Simulation summary

| Compound | Space group | Case | Method | Remark | Result |
|---|---|---|---|---|---|
| CuHg2GaTe4 | I-4 | - | PET-OMat-S (machine-learned potential) | - | elastic modulus C44 23.85 GPa; ν (Hill average) 0.306; polycrystalline longitudinal elastic wave velocity vl 3.065 km/s; polycrystalline shear wave velocity 1.620 km/s; Debye temperature from elastic constants 169.4 K |
| LaBaBS₄ | #12 | - | DFT-r2SCAN | - | total (electronic + ionic) dielectric constant 13.5 |
| ordered Sn₀.₃₇₅Si₀.₁₂₅Ge₀.₅ | #215 | - | DFT (LDA) | - | DOS within ~0.4 eV of EF 0.069 states/eV per atom; highest phonon frequency at q = 0 for the cell used in the calculation 349.1 1/cm; enthalpy of mixing ΔH_mix from the F4̄3m end members SiGe and SnGe 27.67 meV/atom |
| ordered ZrGeTe₀.₅Se₀.₅ | #99 | - | DFT-PBEsol | - | volume 20.0 Å3/atom |
| ZnCoZr | #63 | -0.8% [001] uniaxial strain | DFT (LDA) | - | theoretical bandgap 0.00 eV |
| WP | P-6m2 | - | DFT (LDA) | doubtful: it includes the strain energy of another functional's geometry | energy relative to the Pnma phase -32.00 meV/atom |
| W3MoSe8 | P-6m2 | +1.2% biaxial strain in the (0001) plane | r2SCAN+rVV10 | - | strain component in the direction normal to (0001) -0.537 % |
| AlIrMo₆ | #200 | - | DFT-r2SCAN | doubtful | DOS within ~0.2 eV of EF 1.019 states/eV per atom |
| PdNaCsH₂ | #107 | -1.5% (001) biaxial strain | DFT-PBEsol | - | strain energy 1.180 meV/atom; average in-plane stress (σxx + σyy)/2 (tensile > 0) -0.596 GPa |
| CuV | #123 | - | DFT-PBEsol | doubtful | DOS within ~0.2 eV of EF 1.102 states/eV per atom |
| Ge₂C₃ | #12 | lattice parameters set to Si₂C₃ values | evGW0@r2SCAN | - | theoretical direct gap Eg,dir 1.428 eV |
| Ge4AsP3 | I4mm | at 9 GPa | vdW-DF3-opt1 | - | volume 16.8 Å3/atom |
| VNbMgO₂F₈ | #8 | - | HSE06+D3(BJ) | - | theoretical direct gap Eg,dir 4.789 eV |
| MoCd4 | Im-3m | - | HISS | - | bulk elastic modulus 42 GPa |
| MgZn4Se4Te | Imm2 | - | DFT-r2SCAN | without LO-TO splitting | maximum zone-center phonon frequency (no LO-TO splitting) 326 1/cm |
| BAl3PSb3 | R3m | - | PET-MAD-S 1.6 (machine-learned potential) | without LO-TO splitting | maximum zone-center phonon frequency (no LO-TO splitting) 581 1/cm |